DFT results

DFT-r2SCAN gives a neutral platinum-site vacancy in Zn$_{2}$PtSr$_{3}$ (Pnma, no. 62) a vacancy-induced change in total magnetic moment of 0.00 μ_B.
r2SCAN+rVV10 predicts that a neutral selenium-site vacancy in Pb$_{2}$Cs$_{2}$Se$_{3}$ (C2/c, no. 15) has a vacancy-induced change in total magnetic moment of 0.00 μ_B.
r2SCAN+U predicts that a neutral aluminum-site vacancy in WAl$_{2}$O$_{6}$ (P$\bar{3}$1m, no. 162) (remark: unsure) has a vacancy-induced change in total magnetic moment of 0.00 μ_B.
DFT-r2SCAN predicts that a neutral nitrogen-site vacancy in Zn$_{3}$Ti$_{3}$N (Fd$\bar{3}$m, no. 227) has a vacancy-induced change in total magnetic moment of 0.00 μ_B.
r2SCAN+rVV10 gives a neutral Cu vacancy in LiCuTe (P4/nmm) a vacancy-induced change in total magnetic moment of 0.00 μ_B.
DFT-r2SCAN predicts that a neutral sulfur-site vacancy in Tl$_{4}$GeS$_{4}$ (Cc, no. 9) has a vacancy-induced change in total magnetic moment of 0.00 μ_B.
r2SCAN+rVV10 gives a neutral antimony-site vacancy in orthorhombic BiSbSe$_{3}$ (Pnma, no. 62) a vacancy-induced change in total magnetic moment of 1 μ_B.
DFT-r2SCAN predicts that a neutral N vacancy in Er5Ge3N (P63/mcm) (remark: 4f moments left out) has a vacancy-induced change in total magnetic moment of 0.00 μ_B.
DFT-r2SCAN predicts that a neutral nitrogen-site vacancy in TaTiN (P3m1, no. 156) has a vacancy-induced change in total magnetic moment of 0.00 μ_B.
DFT-r2SCAN predicts that a neutral oxygen-site vacancy in Al$_{11}$O$_{15}$N (P1, no. 1) has a vacancy-induced change in total magnetic moment of 0.00 μ_B.
DFT-r2SCAN gives a neutral N vacancy in HgThN (P21/m) a vacancy-induced change in total magnetic moment of 0.00 μ_B.
r2SCAN+rVV10 gives a neutral germanium-site vacancy in ScGeTe$_{3}$ (R$\bar{3}$, no. 148) a vacancy-induced change in total magnetic moment of 0.00 μ_B.
DFT-r2SCAN gives a neutral yttrium-site vacancy in Pt$_{3}$Y$_{7}$ (P6$_{3}$mc, no. 186) a vacancy-induced change in total magnetic moment of -2.78 μ_B.
r2SCAN+rVV10 gives a neutral selenium-site vacancy in In$_{6}$Se$_{3}$S$_{2}$ (R$\bar{3}$m, no. 166) a vacancy-induced change in total magnetic moment of 0.00 μ_B.
DFT-r2SCAN predicts that a neutral oxygen-site vacancy in Sn$_{3}$Ti$_{2}$O$_{10}$ (P$\bar{4}$2$_{1}$m, no. 113) has a vacancy-induced change in total magnetic moment of 0.00 μ_B.
DFT-r2SCAN gives a neutral Pd vacancy in LiGd4Pd2Sb (I4/mcm) a vacancy-induced change in total magnetic moment of 0.00 μ_B.
DFT-r2SCAN gives a neutral selenium-site vacancy in ZnAg$_{2}$GeSe$_{4}$ (I$\bar{4}$, no. 82) a vacancy-induced change in total magnetic moment of 0.00 μ_B.
DFT-HSE06 predicts that a neutral O vacancy in SrAl4O7 (C2/c) has a vacancy-induced change in total magnetic moment of 0.00 μ_B.
DFT-r2SCAN predicts that a neutral calcium-site vacancy in Rh$_{2}$Ca$_{2}$As (Fdd2, no. 43) has a vacancy-induced change in total magnetic moment of 0.00 μ_B.
r2SCAN+U gives a neutral manganese-site vacancy in MnBaF$_{4}$ (Cmc2$_{1}$, no. 36) a vacancy-induced change in total magnetic moment of 3 μ_B.
DFT-r2SCAN predicts that a neutral La vacancy in LaPdIn2 (Cmcm) has a vacancy-induced change in total magnetic moment of 0.00 μ_B.
DFT-r2SCAN predicts that a neutral selenium-site vacancy in stannite GaZn$_{2}$CuSe$_{4}$ has a vacancy-induced change in total magnetic moment of 0.00 μ_B.
DFT (LDA) gives a neutral Th vacancy in ThPdAl (P-62m) a vacancy-induced change in total magnetic moment of 0.00 μ_B.
DFT-r2SCAN predicts that a neutral niobium-site vacancy in NbBiO$_{4}$ (Cmc2$_{1}$, no. 36) has a vacancy-induced change in total magnetic moment of 1 μ_B.